First-principles data

[DFT-PBEsol] In6NP5 (Pmm2, orthorhombic), Sn atom occupying an In lattice site (site 4 of 4), 1 in every 12 substituted (remark: doubtful): substitution energy = 0.54 eV
[hybrid DFT (HSE06)] bcc Au, Rh substitutional, 1 in every 32 substituted: mean density of states in a window of roughly ±0.4 eV centred on E_F = 0.278 states/eV per atom
[rev-vdW-DF2] BaYZn2Ge2 (P-3m1, trigonal), (11-20) surface plane, 6.4 Å thick layer: WF = 3.79 eV
[hybrid DFT (HSE06)] Ba2LaRh (P4/nmm), (101) surface, 8.0 Å film: calculated band gap = 0.00 eV
[hybrid DFT (HSE06)] CaLa4Te5 (I4/mmm, tetragonal), (110) surface plane, 12.7 Å thick layer: mean density of states in a window of roughly ±0.2 eV centred on E_F = 0.446 states/eV per atom
[DFT-PBEsol] MgLaRu (P31m), neutral Ru vacancy (next to 6 La and 3 Mg), 27-atom cell, from the pure elements: energy of formation = -0.21 eV
[DFT (r2SCAN)] Ga3AlNAs3 (Pm, monoclinic), neutral vacant Ga site (site 2 of 3), 32-atom simulation cell, with respect to the elemental phases: energy of formation = 2.72 eV
[DFT-PBEsol] PtNiAl3 (P3m1, trigonal), (11-20) surface plane, 4.1 Å thick layer: WF = 4.70 eV
[HSEsol] InBN2 (I-42d, tetragonal), (110) surface plane, 9.5 Å thick layer: calculated smallest direct gap = 2.313 eV
[hybrid DFT (HSE06)] CaMgAsO4F (C2/c), Sb substituting for As, 1 in 4: unit cell dimension a = 6.788 Å, b = 9.016 Å, cell parameter along the c axis = 7.192 Å, ⟨d_NN⟩ (dopant site, 4-fold coordination) = 1.861 Å, ΔV/V (per-atom volumes) = 2.369 %
[DFT-PBEsol] InGa6AlSb8 (P1, triclinic), neutral In-on-Sb antisite (site 5 of 8), 32-atom simulation cell, with respect to the elemental phases: energy of formation = 1.20 eV
[DFT-PBEsol] Cu6Zn5Ge (P2/m, monoclinic), (001) surface plane, 19.1 Å thick layer: WF = 4.79 eV